DFT results

According to r2SCANh, Pr2PdO4 in Cmce has an atomic volume of 15 Å^3/atom.
At the GGA-PBEsol level, Hf3Sb in I-4 shows an atomic volume of 22 Å^3/atom.